{"compound": "methylated amorphous SiO2 (a model of SiOCH), with 2.8 Si-CH3 and 1.4 OH per nm²", "system": "reaction O-H* + Ru(EtCp)(dmpd) → O-Ru(EtCp)* + Hdmpd (Ru(EtCp)(dmpd) = (2,4-dimethylpentadienyl)(ethylcyclopentadienyl)ruthenium) at a full inhibitor layer of (dimethylamino)trimethylsilane (bound by SiMe3(NMe2) + H* → SiC3H9* + C2H7N; 0.7 per nm²), 1.45 nm² cell", "method": "optB88-vdW//r²SCAN+rVV10", "remark": "not checked against measurements; one patch of a glass that a learned potential made; the slab may have a lower form; the top may be a constrained point on the way into the layer", "transition-state energy (relative to the separated reactants) [eV]": 0.74, "shift of the transition-state energy by the inhibitor (inhibited less uninhibited surface, each at its best site) [eV]": 0.62}
{"compound": "clean ruthenium (0001) surface", "system": "reaction Ru(EtCp)2 → C14H17Ru* + H* (by C-H scission; Ru(EtCp)2 = bis(ethylcyclopentadienyl)ruthenium) at a full inhibitor layer of pentanenitrile (bound by BuCN → C5H8N* + ½ H2; 2.5 per nm²), 1.57 nm² cell", "method": "optB88-vdW//r²SCAN+rVV10", "remark": "not checked against measurements; an unconfirmed saddle", "transition-state energy (relative to the separated reactants) [eV]": 0.06, "activation barrier (from the adsorbed state) [eV]": 1.13, "shift of the transition-state energy by the inhibitor (inhibited less uninhibited surface, each at its best site) [eV]": 1.74}
{"compound": "monoclinic zirconium oxide", "space_group": "#14", "system": "Te_O center, on the O site with 3 Zr neighbours at a mean 2.09 Å, net spin 1 μB at charge +1 and 0 μB at charge 0", "method": "DFT-r2SCAN", "remark": "it has rearranged away from the named sites; one charge is never the lowest (negative U); such barriers missed their lab check, and real ones can be far lower", "Marcus capture barrier (electron capture at charge +1) [eV]": 0.40}
{"compound": "wurtzite AlN with Ge on 18.8% of the cation sites and compensating vacancies on 6.25% of the cation sites", "system": "stress-free, one quasi-random Al36Ge9N48 cell", "method": "DFT-PBEsol", "remark": "not checked against measurements", "lattice constant a [Å]": 3.124, "lattice constant c [Å]": 5.012}
{"compound": "monoclinic (P21/c) ZrO2 with Si on 6.25% of the cation sites and uncompensated vacancies on 1.56% of the O sites", "system": "stress-free, one quasi-random Zr30Si2O63 cell", "method": "DFT (LDA)", "remark": "not checked against measurements", "mean static permittivity (at fixed strain)": 19.8, "mean optical permittivity": 5.31, "lowest principal static permittivity (at fixed strain)": 17.2, "middle principal static permittivity (at fixed strain)": 20.2, "highest principal static permittivity (at fixed strain)": 22.0}
{"compound": "decomposition of surface-bound SiBr4 to surface-bound SiBr3 and bromine adatom on Mo(321)", "method": "harmonic transition-state theory on r²SCAN+rVV10//rev-vdW-DF2", "remark": "the same calculation in rev-vdW-DF2 missed its lab check on barriers; it probably has a faster way to split; no saddle, as the path falls straight to the products; a reactant or product has no intact minimum", "log10 of the backward rate constant in s⁻¹ (300 °C, per site at unit coverages)": -0.2}
{"compound": "ZnSe", "space_group": "F-43m", "system": "coherent twin boundary on (111), a rotation twin, repeated every 36 Å", "method": "HSE06 on r²SCAN geometries", "remark": "not checked against measurements; a shift away from the gap comes only from the repetition", "calculated band gap narrowing [eV]": -0.003, "valence band edge relative to the perfect crystal's [eV]": 0.003, "conduction band edge relative to the perfect crystal's [eV]": 0.006}
{"compound": "gas-phase fragmentation of the MnF2⁻ anion to F⁻ and neutral MnF", "method": "ωB97M-V//ωB97X-D3(BJ)", "remark": "not checked against measurements", "dissociation energy at 0 K [eV]": 3.49}